DFT results

compound & symmetry & system & theory & remark & result \\
\hline
MnPtNi₆ & #123 & - & r2SCAN & - & DOS within ~0.2 eV of EF 0.999 states/eV per atom; spin polarisation near the Fermi level -67.15 %; maximum spin magnetic moment on a single atom 3.606 μB \\
La2HgPbSi2 & Imm2 & -0.75% uniaxial strain along [100] & PBEsol & - & DOS within ~0.2 eV of EF 0.389 states/eV per atom; strain energy per atom 0.394 meV per atom; uniaxial tensile stress (negative in compression) -0.606 GPa \\
Heusler AuCuZn2 & Fm-3m & +2% uniaxial strain along [111], other dimensions held & r2SCAN+D3(BJ) & - & DOS within ~0.2 eV of EF 0.237 states/eV per atom; avg. Fermi velocity vF 14.08 10⁵ m/s \\
HfTaTi₂Si₄ & #47 & - & PBE & - & DOS within ~0.2 eV of EF 0.556 states/eV per atom \\
In3O4Cl & P4/mmm & - & PBEsol & doubtful & DOS within ~0.2 eV of EF 0.038 states/eV per atom \\
niobium disulfide & #160 & pressure: 8 GPa & GFN1-xTB (tight binding) & - & DOS within ~0.2 eV of EF 1.208 states/eV per atom; avg. Fermi velocity vF 1.533 10⁵ m/s; ΔH relative to the trigonal prismatic 2H polytype -25.48 meV per atom \\
ordered Zr₂AlSb₀.₅P₀.₅ & #6 & (001) in-plane biaxial strain of -1.5% & PBE & - & DOS within ~0.2 eV of EF 0.361 states/eV per atom; strain energy per atom 5.091 meV per atom; average in-plane stress (σxx + σyy)/2 (tensile > 0) -2.594 GPa \\
SiWO4 & Cmmm & - & r2SCAN+D3(BJ) & - & DOS within ~0.2 eV of EF 0.173 states/eV per atom \\
ordered Pt₂Ge₀.₅Si₀.₅ & #187 & - & PBEsol & - & DOS within ~0.2 eV of EF 0.458 states/eV per atom \\
CrTiZrN3 & Imm2 & +1% biaxial strain in the (001) plane, other dimensions held & PBE & - & DOS within ~0.2 eV of EF 0.357 states/eV per atom; spin polarisation near the Fermi level -19.23 %; maximum spin magnetic moment on a single atom 2.178 μB; strain energy per atom 3.504 meV per atom; average in-plane stress (σxx + σyy)/2 (tensile > 0) 5.540 GPa \\
Ru₂NiCu & #160 & - & PBEsol & - & DOS within ~0.2 eV of EF 1.127 states/eV per atom; avg. Fermi velocity vF 3.324 10⁵ m/s \\
TiRuNiSi₂ & #119 & - & PBE & - & DOS within ~0.2 eV of EF 0.605 states/eV per atom; orientationally averaged unscreened plasma frequency 4.166 eV; in-plane Drude plasma frequency 3.613 eV; c-axis unscreened plasma energy 5.095 eV; orientation-averaged ρλ product 11.58 10⁻¹⁶ Ω m²; ρ0λ within the basal plane 14.60 10⁻¹⁶ Ω m² \\